Calculated properties

compound & system & method & remark & result \\
\hline
aqueous cleavage of the Si-C bond of Si(OH)2-CH2 in the ring Si(OH)2CH2(SiH2CH2) (a cluster model of SiC or SiCO) by acid hydrolysis with H3O⁺ & 3 more waters included explicitly, 1 mol dm⁻³ etchant, proceeds directly with no adduct & PBE0-D3(BJ)/SMD//B3LYP-D4 & this method missed its lab check; probably too high, as the hydronium must stay beside the bond & Gibbs energy change ΔG for forming the prereaction complex from the separated reactants at 25 °C 28.2 kJ mol⁻¹; transition-state Gibbs energy measured from the separated reactants, for formation of the Si-O bond, breaking of the Si-C bond and transfer of H, 25 °C 107.2 kJ mol⁻¹; Gibbs free energy change from the separated reactants to the product complex at 25 °C -124.4 kJ mol⁻¹ \\
cleavage of the Sc–O bond by aqueous HF2⁻ in the Sc(OH)2(H2O)-OSc(OH)2(H2O) cluster model of Sc2O3 & with 3 extra explicit water molecules and 1 M etchant, route where the new group first attaches to the metal & PBE0-D3(BJ)/SMD//B3LYP-D4 & this method missed its lab check; includes the metal's uptake of water; the metal may hold too few waters; forms with a further bridge, which can be much lower, were left out & Gibbs energy change ΔG for forming the prereaction complex from the separated reactants at 25 °C -60.5 kJ mol⁻¹; ΔG‡(TS1) vs. separated reactants (Sc–F formation, 25 °C) -25.0 kJ mol⁻¹; free energy of the third transition state (Sc-O bond breaking) with respect to the isolated reactants at 25 °C -70.5 kJ mol⁻¹ \\
Si–H hydrolysis of SiH3-H (aqueous, H3PO4-assisted) & 3 more waters included explicitly, 1 mol dm⁻³ etchant, proceeds directly with no adduct & ωB97M-V/SMD//B3LYP-D4 & this method missed its lab check & Gibbs energy change ΔG for forming the prereaction complex from the separated reactants at 25 °C 27.2 kJ mol⁻¹; Gibbs free energy of activation for Si–O bond formation, Si–H bond cleavage and 4 H transfers at 25 °C relative to the separated reactants 130.3 kJ mol⁻¹; Gibbs free energy change from the separated reactants to the product complex at 25 °C -32.0 kJ mol⁻¹ \\
the aqueous cleavage of the Si-P bond of Si(OH)3-PH2 (a cluster model of phosphorus-doped silicon) by F⁻ & 3 further explicit waters, etchant at 1 mol/L, associative path & PBE0-D3(BJ)/SMD//B3LYP-D4 & this method missed its lab check & Gibbs energy change ΔG for forming the prereaction complex from the separated reactants at 25 °C 7.0 kJ mol⁻¹; ΔG‡(TS1) vs. separated reactants (Si–F formation, 25 °C) 40.5 kJ mol⁻¹; ΔG for forming the first intermediate, an adduct, from the separate reactants at 25 °C 30.7 kJ mol⁻¹; free energy of the second transition state (Si–P bond breaking) relative to the isolated reactants at 25 °C 34.6 kJ mol⁻¹; G(INT2) − G(separated reactants) at 25 °C (bond broken, new group on the center) 5.3 kJ mol⁻¹; ΔG(TS3, H transfer) vs. separated reactants at 25 °C 8.9 kJ mol⁻¹ \\
F⁻-induced Hf–N scission under aqueous conditions in the HfF3-NHHf(OH)3 cluster model of an oxidized hafnium nitride surface & with 3 extra explicit water molecules and 1 M etchant, route where the new group first attaches to the metal & r2SCAN-D4/SMD//B3LYP-D4 & this method missed its lab check; includes the metal's uptake of water; the metal may hold too few waters; forms with a further bridge, which can be much lower, were left out & Gibbs energy change ΔG for forming the prereaction complex from the separated reactants at 25 °C -162.8 kJ mol⁻¹; ΔG‡(TS1) vs. separated reactants (Hf–F formation, 25 °C) -148.0 kJ mol⁻¹; relative Gibbs energy ΔG of the intermediate (bond uncleaved, incoming non-water group bound to the metal, 25 °C, separated reactants as zero) -229.7 kJ mol⁻¹; free energy of the second transition state (Hf–N bond breaking) relative to the isolated reactants at 25 °C -142.1 kJ mol⁻¹; Gibbs free energy change from the separated reactants to the product complex at 25 °C -256.2 kJ mol⁻¹ \\
the aqueous cleavage of the Si-N bond of SiF3-N(SiH3)2 (a cluster model of silicon nitride) by HF & no further explicit waters, etchant at 1 mol/L, associative path & ωB97M-V/C-PCM//B3LYP-D4 & this method missed its lab check & Gibbs energy change ΔG for forming the prereaction complex from the separated reactants at 25 °C 24.9 kJ mol⁻¹; ΔG‡(TS1) vs. separated reactants (Si–F formation + H transfer, 25 °C) 99.4 kJ mol⁻¹; G(adduct intermediate) − G(separated reactants) at 25 °C -18.5 kJ mol⁻¹; free energy of the second transition state (Si–N bond breaking) relative to the isolated reactants at 25 °C -13.9 kJ mol⁻¹; Gibbs free energy change from the separated reactants to the product complex at 25 °C -17.8 kJ mol⁻¹ \\
the aqueous cleavage of the Ti-N bond of Ti(OH)3-NHTi(OH)3 (a cluster model of the oxidised surface of a nitride of Ti) by H2O2 (keeping its O-O bond) & 3 further explicit waters, etchant at 1 mol/L, a path on which the metal first binds the new group & ωB97M-V/C-PCM//B3LYP-D4 & this method missed its lab check; includes the metal's uptake of water; the metal may hold too few waters; forms with a further bridge, which can be much lower, were left out & Gibbs energy change ΔG for forming the prereaction complex from the separated reactants at 25 °C -23.0 kJ mol⁻¹; ΔG‡(TS1) vs. separated reactants (Ti–O formation, 25 °C) -26.1 kJ mol⁻¹; relative Gibbs energy of intermediate 1 (bond intact, new group other than H2O on the metal center, 25 °C, separated reactants = 0) -38.4 kJ mol⁻¹; ΔG of TS2 vs. separated reactants (H transfer, 25 °C) -27.0 kJ mol⁻¹; Gibbs energy of the 2nd intermediate with respect to the infinitely separated reactants at 25 °C (bond retained, new group other than water coordinated to the metal) -58.0 kJ mol⁻¹; ΔG(TS3, H transfer) vs. separated reactants at 25 °C -51.6 kJ mol⁻¹ \\
aqueous cleavage of the Zn-O bond of Zn(OH)(H2O)2-OIn(OH)2(H2O) (a cluster model of an oxide of In, Ga, Zn or Sn, such as IGZO or ITO) by H2O2 (keeping its O-O bond) & with 3 extra explicit water molecules and 1 M etchant, route where the new group first attaches to the metal & ωB97M-V/C-PCM//B3LYP-D4 & this method missed its lab check; includes the metal's uptake of water; the metal may hold too few waters; forms with a further bridge, which can be much lower, were left out & Gibbs energy change ΔG for forming the prereaction complex from the separated reactants at 25 °C -26.1 kJ mol⁻¹; ΔG‡(TS1) vs. separated reactants (Zn–O formation, 25 °C) -15.4 kJ mol⁻¹; relative Gibbs energy of intermediate 1 (bond intact, new group other than H2O on the metal center, 25 °C, separated reactants = 0) -22.7 kJ mol⁻¹; ΔG of TS2 vs. separated reactants (H transfer, 25 °C) -18.7 kJ mol⁻¹; Gibbs energy of the 2nd intermediate with respect to the infinitely separated reactants at 25 °C (bond retained, new group other than water coordinated to the metal) -17.8 kJ mol⁻¹; free energy of the third transition state (Zn-O bond breaking) with respect to the isolated reactants at 25 °C 6.3 kJ mol⁻¹ \\
aqueous-phase reaction of H2O with Si(OH)3-SiH(SiH3)2 (Si cluster model) that breaks the Si-Si bond & neat H₂O, associative path, 3 added explicit H₂O & PBE0-D3(BJ)/SMD//B3LYP-D4 & this method missed its lab check & Gibbs energy change ΔG for forming the prereaction complex from the separated reactants at 25 °C 4.4 kJ mol⁻¹; ΔG for forming the first intermediate, an adduct, from the separate reactants at 25 °C 52.8 kJ mol⁻¹; G(TS2) − G(separated reactants) for Si–Si cleavage with H transfer at 25 °C 79.7 kJ mol⁻¹; G(INT2) − G(separated reactants) at 25 °C (bond broken, new group on the center) 44.9 kJ mol⁻¹; Gibbs free energy change from the separated reactants to the product complex at 25 °C -65.1 kJ mol⁻¹ \\
cleavage of the SiH2-Si backbond by NH2O⁻ in water on an edge of the H-capped Si10 cage model of Si(100) & 3 additional explicit H₂O, etchant at 1 mol L⁻¹, associative reaction path & ωB97M-V/C-PCM//B3LYP-D4 & this method missed its lab check & Gibbs energy change ΔG for forming the prereaction complex from the separated reactants at 25 °C 25.1 kJ mol⁻¹; ΔG‡(TS1) vs. separated reactants (Si–O formation, 25 °C) 24.0 kJ mol⁻¹; ΔG for forming the first intermediate, an adduct, from the separate reactants at 25 °C -3.8 kJ mol⁻¹; ΔG‡ of TS2 (Si–Si scission, 25 °C) measured from the separated reactants 29.8 kJ mol⁻¹; G(INT2) − G(separated reactants) at 25 °C (bond broken, new group on the center) -1.6 kJ mol⁻¹; relative free energy ΔG of the bond-cleaved intermediate Int3 bearing a new group on the centre at 25 °C (separated reactants taken as zero) 30.0 kJ mol⁻¹ \\
Si–N bond cleavage in Si(CH3)2(NH2)-NHSiH3 (SiCN cluster model) by HO2⁻ in aqueous solution with the anion's O–O bond left intact & 3 additional explicit H₂O, etchant at 1 mol L⁻¹, associative reaction path & LC-ωPBE-D3(BJ)/SMD//B3LYP-D4 & this method missed its lab check & Gibbs energy change ΔG for forming the prereaction complex from the separated reactants at 25 °C 12.7 kJ mol⁻¹; ΔG‡(TS1) vs. separated reactants (Si–O formation, 25 °C) 69.8 kJ mol⁻¹; G(adduct intermediate) − G(separated reactants) at 25 °C 58.9 kJ mol⁻¹; Gibbs free energy of TS2 (Si–N bond cleavage with H transfer) relative to the separated reactants at 25 °C 80.6 kJ mol⁻¹; Gibbs free energy change from the separated reactants to the product complex at 25 °C 2.9 kJ mol⁻¹ \\
breaking of the Si–O bond in the SiO2 model compound Si(OSiH3)2F-OSiH3 by ethanoic acid under aqueous conditions & 3 additional explicit H₂O, etchant at 1 mol L⁻¹, associative reaction path & LC-ωPBE-D3(BJ)/SMD//B3LYP-D4 & this method missed its lab check & Gibbs energy change ΔG for forming the prereaction complex from the separated reactants at 25 °C 25.4 kJ mol⁻¹; ΔG‡(TS1) vs. separated reactants (Si–O formation, 25 °C) 61.1 kJ mol⁻¹; G(adduct intermediate) − G(separated reactants) at 25 °C 56.4 kJ mol⁻¹; Gibbs free energy of TS2 (Si–O bond cleavage with H transfer) relative to the separated reactants at 25 °C 80.8 kJ mol⁻¹; Gibbs free energy change from the separated reactants to the product complex at 25 °C 62.3 kJ mol⁻¹ \\
the aqueous cleavage of the W-O bond of WO2(OH)-OWO2OH (a cluster model of WO3) by HF2⁻ & 1 further explicit water, etchant at 1 mol/L, a path on which the metal first binds the new group & LC-ωPBE-D3(BJ)/SMD//B3LYP-D4 & this method missed its lab check; includes the metal's uptake of water; the metal may hold too few waters; with so few waters the separated reactants lie too high, so the etchant seems too reactive; forms with a further bridge, which can be much lower, were left out & Gibbs energy change ΔG for forming the prereaction complex from the separated reactants at 25 °C -11.2 kJ mol⁻¹; relative Gibbs energy of intermediate 1 (bond intact, new group other than H2O on the metal center, 25 °C, separated reactants = 0) -54.1 kJ mol⁻¹; free energy of the W–F bond-forming/H-transfer transition state TS2 at 25 °C relative to the reactants at infinite separation -20.3 kJ mol⁻¹; Gibbs energy of the 2nd intermediate with respect to the infinitely separated reactants at 25 °C (bond retained, new group other than water coordinated to the metal) -76.8 kJ mol⁻¹; free energy of the third transition state (W-O bond breaking) with respect to the isolated reactants at 25 °C -42.9 kJ mol⁻¹; Gibbs free energy change from the separated reactants to the product complex at 25 °C -60.0 kJ mol⁻¹ \\
aqueous oxidation of the Si-Si bond of Si(NH2)3-SiH3 (a cluster model of silicon-rich nitride) by peracetic acid & stepwise oxidative pathway, 1 M etchant, 3 added explicit waters & r2SCAN-D4/SMD//B3LYP-D4 & this method missed its lab check & Gibbs energy change ΔG for forming the prereaction complex from the separated reactants at 25 °C 8.3 kJ mol⁻¹; ΔG‡(TS1) vs. separated reactants (Si–O formation, 25 °C) 31.3 kJ mol⁻¹; G(adduct intermediate) − G(separated reactants) at 25 °C -31.7 kJ mol⁻¹; ΔG of the second saddle point relative to separated reactants, 2 new Si-O bonds, Si-Si and O-O bond rupture, 25 °C -35.4 kJ mol⁻¹; Gibbs free energy change from the separated reactants to the product complex at 25 °C -597.6 kJ mol⁻¹ \\
Si–C bond-breaking reaction between H2O and the organosilicate low-k model compound Si(OH)3-CH3 in the aqueous phase & 4 additional explicit water molecules, pure water, direct pathway without an adduct & ωB97M-V/SMD//B3LYP-D4 & this method missed its lab check & Gibbs energy change ΔG for forming the prereaction complex from the separated reactants at 25 °C 14.1 kJ mol⁻¹; TS free energy vs. isolated reactants (Si-O made, Si-C broken, 2 H transfers) at 25 °C 207.3 kJ mol⁻¹; Gibbs free energy change from the separated reactants to the product complex at 25 °C -71.9 kJ mol⁻¹ \\
SnF3–OSn(OH)3 + H2O (aqueous Sn–O cleavage, SnO2 cluster model) & neat H₂O, hydrolytic route, 3 added explicit H₂O & PBE0-D3(BJ)/SMD//B3LYP-D4 & this method missed its lab check; includes the metal's uptake of water; the metal may hold too few waters; forms with a further bridge, which can be much lower, were left out & Gibbs energy change ΔG for forming the prereaction complex from the separated reactants at 25 °C -153.7 kJ mol⁻¹; relative Gibbs free energy of the Sn–O cleavage TS at 25 °C (separated reactants = 0) -90.6 kJ mol⁻¹; Gibbs free energy change from the separated reactants to the product complex at 25 °C -129.8 kJ mol⁻¹ \\
aqueous-phase Si–N bond scission by H3PO4 + H3O⁺ in the SiCN model cluster Si(CH3)3-NHSiH3 & 1 M pre-complexed etchant, +3 explicit H2O, direct reaction, no adduct formed & ωB97M-V/C-PCM//B3LYP-D4 & this method missed its lab check & Gibbs energy change ΔG for forming the prereaction complex from the separated reactants at 25 °C -3.1 kJ mol⁻¹; free-energy barrier from the separated reactants for Si–O bond formation and Si–N bond cleavage with hydrogen transfer at 25 °C 25.8 kJ mol⁻¹; Gibbs free energy change from the separated reactants to the product complex at 25 °C -59.5 kJ mol⁻¹ \\
H3PO4-mediated Si–N bond hydrolysis in Si(OH)3–N(CH3)SiH3 (SiCN cluster model) in water & 3 additional explicit H₂O, etchant at 1 mol L⁻¹, associative reaction path & ωB97M-V/C-PCM//B3LYP-D4 & this method missed its lab check & Gibbs energy change ΔG for forming the prereaction complex from the separated reactants at 25 °C 19.7 kJ mol⁻¹; ΔG‡(TS1) vs. separated reactants (Si–O formation, 25 °C) 33.2 kJ mol⁻¹; ΔG for forming the first intermediate, an adduct, from the separate reactants at 25 °C 23.9 kJ mol⁻¹; ΔG of the second intermediate vs. separated reactants (adduct, 25 °C) 27.4 kJ mol⁻¹; Gibbs free energy change from the separated reactants to the product complex at 25 °C -48.3 kJ mol⁻¹ \\
aqueous cleavage of the Ge-H bond of Ge(GeH3)3-H (a cluster model of germanium) by acid hydrolysis with H3O⁺ & 3 more waters included explicitly, 1 mol dm⁻³ etchant, proceeds directly with no adduct & LC-ωPBE-D3(BJ)/SMD//B3LYP-D4 & this method missed its lab check & Gibbs energy change ΔG for forming the prereaction complex from the separated reactants at 25 °C 33.1 kJ mol⁻¹; Gibbs free energy of activation for Ge–O bond formation, Ge–H bond cleavage and 2 H transfers at 25 °C relative to the separated reactants 149.6 kJ mol⁻¹; Gibbs free energy change from the separated reactants to the product complex at 25 °C 34.9 kJ mol⁻¹ \\
aqueous cleavage of the Si-C bond of SiF3-C≡CH (a cluster model of a low-k film, as made or after a plasma) by acid hydrolysis with H3O⁺ & 3 additional explicit H₂O, etchant at 1 mol L⁻¹, associative reaction path & DLPNO-CCSD(T)/CBS//B3LYP-D4 plus ωB97M-V/SMD solvation & this method missed its lab check; probably too high, as the hydronium must stay beside the bond & Gibbs energy change ΔG for forming the prereaction complex from the separated reactants at 25 °C 37.2 kJ mol⁻¹; Gibbs activation energy ΔG‡ of TS1 measured from the separate reactants (2 H transfers with formation of the Si-O bond, 25 °C) 96.2 kJ mol⁻¹; G(adduct intermediate) − G(separated reactants) at 25 °C 64.8 kJ mol⁻¹; ΔG of TS2 vs. separated reactants (Si–C cleavage + H transfer, 25 °C) 143.5 kJ mol⁻¹; Gibbs free energy change from the separated reactants to the product complex at 25 °C -19.5 kJ mol⁻¹ \\
the aqueous oxidation of the Si-Si bond of Si(OH)3-Si(SiH3)3 (a cluster model of silicon) by HO2⁻ & 3 further explicit waters, etchant at 1 mol/L, multistep oxidation & PBE0-D3(BJ)/SMD//B3LYP-D4 & this method missed its lab check & Gibbs energy change ΔG for forming the prereaction complex from the separated reactants at 25 °C -27.3 kJ mol⁻¹; ΔG‡(TS1) vs. separated reactants (Si–O formation + H transfer, 25 °C) 22.3 kJ mol⁻¹; G(adduct intermediate) − G(separated reactants) at 25 °C 2.7 kJ mol⁻¹; Gibbs free energy of TS2 (Si–O formation, Si–Si and O–O cleavage, H transfer) relative to the separated reactants at 25 °C 6.3 kJ mol⁻¹; Gibbs free energy change from the separated reactants to the product complex at 25 °C -502.3 kJ mol⁻¹ \\
H3PO4-mediated Si–Ge bond hydrolysis in SiH(GeH3)(OH)–GeH3 (SiGe cluster model) in water & 3 more waters included explicitly, 1 mol dm⁻³ etchant, proceeds directly with no adduct & ωB97M-V/C-PCM//B3LYP-D4 & this method missed its lab check & Gibbs energy change ΔG for forming the prereaction complex from the separated reactants at 25 °C 18.8 kJ mol⁻¹; free energy of TS1 with respect to the isolated reactants at 25 °C (Si–O bond forming, Si–Ge bond breaking, hydrogen transfer) 101.6 kJ mol⁻¹; G(intermediate) − G(separated reactants) at 25 °C (bond broken, new group on the center) 87.1 kJ mol⁻¹; G_rel of the 2nd TS (2 H transfers, T = 25 °C, zero at isolated reactants) 87.6 kJ mol⁻¹; Gibbs free energy change from the separated reactants to the product complex at 25 °C -52.6 kJ mol⁻¹ \\
the aqueous cleavage of the Si-Ge bond of SiH(OH)2-GeH3 (a cluster model of SiGe) by HF with H3O⁺ & 3 further explicit waters, etchant at 1 mol/L, its parts already together, associative path & ωB97M-V/C-PCM//B3LYP-D4 & this method missed its lab check & Gibbs energy change ΔG for forming the prereaction complex from the separated reactants at 25 °C 26.2 kJ mol⁻¹; ΔG‡(TS1) vs. separated reactants (Si–F formation + H transfer, 25 °C) 76.9 kJ mol⁻¹; ΔG for forming the first intermediate, an adduct, from the separate reactants at 25 °C 60.6 kJ mol⁻¹; free energy of the second transition state (Si–Ge bond breaking) relative to the isolated reactants at 25 °C 90.3 kJ mol⁻¹; G(INT2) − G(separated reactants) at 25 °C (bond broken, new group on the center) 70.0 kJ mol⁻¹; Gibbs free energy change from the separated reactants to the product complex at 25 °C -88.3 kJ mol⁻¹ \\
H3PO4-mediated Cd–S bond scission in the CdS model cluster Cd(OH)(H2O)2-SH in water & 3 more waters included explicitly, 1 mol dm⁻³ etchant, proceeds directly with no adduct & ωB97M-V/C-PCM//B3LYP-D4 & this method missed its lab check; includes the metal's uptake of water; the metal may hold too few waters & Gibbs energy change ΔG for forming the prereaction complex from the separated reactants at 25 °C -56.2 kJ mol⁻¹; Gibbs energy of the transition state relative to the separated reactants (2 Cd-O bonds form and Cd-S breaks, 25 °C) -19.9 kJ/mol; Gibbs free energy change from the separated reactants to the product complex at 25 °C -11.5 kJ mol⁻¹ \\
reaction of the MoO3 model cluster MoO2(OH)-OMoO2OH with HF2⁻ and NH4⁺ in water that breaks the Mo–O bond & extra explicit H2O: 3, etchant: 1 mol/L, preassociated, pathway: metal binds incoming ligand first & ωB97M-V/C-PCM//B3LYP-D4 & this method missed its lab check; includes the metal's uptake of water; the metal may hold too few waters; forms with a further bridge, which can be much lower, were left out & Gibbs energy change ΔG for forming the prereaction complex from the separated reactants at 25 °C -15.1 kJ mol⁻¹; relative Gibbs energy ΔG of the intermediate (bond uncleaved, incoming non-water group bound to the metal, 25 °C, separated reactants as zero) -58.0 kJ mol⁻¹; Gibbs free energy change from the separated reactants to the product complex at 25 °C -20.9 kJ mol⁻¹ \\
cleavage of the Si–Ge bond by aqueous OH⁻ in the SiH2(GeH3)-GeH3 cluster model of SiGe & 4 additional explicit H₂O, etchant at 1 mol L⁻¹, associative reaction path & PBE0-D3(BJ)/SMD//B3LYP-D4 & this method missed its lab check & Gibbs energy change ΔG for forming the prereaction complex from the separated reactants at 25 °C 30.0 kJ mol⁻¹; ΔG‡(TS1) vs. separated reactants (Si–O formation, 25 °C) 54.3 kJ mol⁻¹; ΔG for forming the first intermediate, an adduct, from the separate reactants at 25 °C 30.8 kJ mol⁻¹; G(INT2) − G(separated reactants) at 25 °C (bond broken, new group on the center) 22.5 kJ mol⁻¹; ΔG(TS3, H transfer) vs. separated reactants at 25 °C 28.5 kJ mol⁻¹; Gibbs free energy change from the separated reactants to the product complex at 25 °C -43.8 kJ mol⁻¹ \\
aqueous cleavage of the Ge-Ge bond of GeH2-Ge on an edge of a ten-atom cage cut from germanium and capped with H, as on a (100) face (a cluster model of germanium) by F⁻ & 3 more waters included explicitly, 1 mol dm⁻³ etchant, proceeds directly with no adduct & ωB97M-V/SMD//B3LYP-D4 & this method missed its lab check & Gibbs energy change ΔG for forming the prereaction complex from the separated reactants at 25 °C 29.9 kJ mol⁻¹; Gibbs energy of I1 relative to the free reactants, bond broken and a new group on the center, at 25 °C 128.2 kJ mol⁻¹; G(INT2) − G(separated reactants) at 25 °C (bond broken, new group on the center) 130.2 kJ mol⁻¹; ΔG‡ for Ge-F cleavage with H transfer via TS3 measured from the separated reactants at 25 °C 154.9 kJ mol⁻¹; Gibbs free energy change from the separated reactants to the product complex at 25 °C 84.2 kJ mol⁻¹ \\
the aqueous cleavage of the Si-O bond of SiF3-OSiH3 (a cluster model of SiO2) by acid hydrolysis with H3O⁺ & 1 further explicit water, etchant at 1 mol/L, associative path & PBE0-D3(BJ)/SMD//B3LYP-D4 & this method missed its lab check; with so few waters the separated reactants lie too high, so the etchant seems too reactive & Gibbs energy change ΔG for forming the prereaction complex from the separated reactants at 25 °C 32.6 kJ mol⁻¹; ΔG‡(TS1) vs. separated reactants (Si–O formation, 25 °C) 87.7 kJ mol⁻¹; ΔG for forming the first intermediate, an adduct, from the separate reactants at 25 °C 79.8 kJ mol⁻¹; G_rel of the 2nd TS (2 H transfers, T = 25 °C, zero at isolated reactants) 109.6 kJ mol⁻¹; Gibbs free energy change from the separated reactants to the product complex at 25 °C 59.0 kJ mol⁻¹ \\
oxidative attack of H2O2 together with HF on the Si–Si bond of the silicon model cluster SiH(OH)2-SiH3 in water & 3 additional explicit water molecules, 1 M preassociated etchant, stepwise oxidation & r2SCAN-D4/SMD//B3LYP-D4 & this method missed its lab check & Gibbs energy change ΔG for forming the prereaction complex from the separated reactants at 25 °C 9.4 kJ mol⁻¹; G(adduct intermediate) − G(separated reactants) at 25 °C 47.3 kJ mol⁻¹; ΔG‡ of TS2 measured from the separated reactants at 25 °C (Si–O formation with Si–Si and O–O scission and 2 H transfers) 43.5 kJ mol⁻¹; Gibbs free energy change from the separated reactants to the product complex at 25 °C -538.0 kJ mol⁻¹ \\
aqueous cleavage of the Si-B bond of SiH2(OH)-BH3⁻ (a cluster model of boron-doped silicon) by F⁻ with NH4⁺ & 1 M pre-complexed etchant, +3 explicit H2O, direct reaction, no adduct formed & PBE0-D3(BJ)/SMD//B3LYP-D4 & this method missed its lab check & Gibbs energy change ΔG for forming the prereaction complex from the separated reactants at 25 °C 19.4 kJ mol⁻¹; ΔG(TS1) relative to reactants at infinite separation, 2 H transfers, 25 °C 116.5 kJ mol⁻¹; free energy ΔG of the first reaction intermediate (scissile bond intact) relative to the separate reactants at 25 °C 61.7 kJ mol⁻¹; G_rel of the 2nd TS (2 H transfers, T = 25 °C, zero at isolated reactants) 65.9 kJ mol⁻¹; free energy of the second intermediate with respect to the isolated reactants, bond unbroken, 25 °C 54.4 kJ mol⁻¹; Gibbs energy of the third transition state relative to the separated reactants (Si-F forms and Si-B breaks, 25 °C) 68.1 kJ/mol \\
In–P oxidation by H2O2(aq) in InP modeled as the In(OH)2(H2O)-PH2 cluster & stepwise oxidative pathway, 1 M etchant, 4 added explicit waters & ωB97M-V/C-PCM//B3LYP-D4 & this method missed its lab check; includes the metal's uptake of water; the metal may hold too few waters & Gibbs energy change ΔG for forming the prereaction complex from the separated reactants at 25 °C -31.3 kJ mol⁻¹; free energy of the first intermediate with respect to the isolated reactants, after oxidant splitting with the bond intact and no new non-aqua group on the metal, 25 °C -341.7 kJ mol⁻¹; G_rel of the 2nd TS (2 H transfers, T = 25 °C, zero at isolated reactants) -319.1 kJ mol⁻¹; relative free energy of the second intermediate (reference: separated reactants), bond not yet broken, oxidant already split, no new ligand apart from water on the metal, 25 °C -322.2 kJ mol⁻¹; free energy of the third transition state (In-P bond breaking) with respect to the isolated reactants at 25 °C -318.8 kJ mol⁻¹; Gibbs free energy change from the separated reactants to the product complex at 25 °C -442.1 kJ mol⁻¹ \\
aqueous-phase Ga–N bond scission by HF + H3O⁺ in the GaN model cluster GaF2(H2O)-NHGa(OH)2(H2O) & extra explicit H2O: 3, etchant: 1 mol/L, preassociated, pathway: metal binds incoming ligand first & ωB97M-V/C-PCM//B3LYP-D4 & this method missed its lab check; includes the metal's uptake of water; the metal may hold too few waters; forms with a further bridge, which can be much lower, were left out & Gibbs energy change ΔG for forming the prereaction complex from the separated reactants at 25 °C -41.0 kJ mol⁻¹; ΔG‡(TS1) vs. separated reactants (Ga–F formation + H transfer, 25 °C) -48.4 kJ mol⁻¹; relative Gibbs energy ΔG of the intermediate (bond uncleaved, incoming non-water group bound to the metal, 25 °C, separated reactants as zero) -53.7 kJ mol⁻¹; Gibbs free energy of TS2 (Ga–N bond cleavage with H transfer) relative to the separated reactants at 25 °C -6.5 kJ mol⁻¹; Gibbs free energy change from the separated reactants to the product complex at 25 °C -100.2 kJ mol⁻¹ \\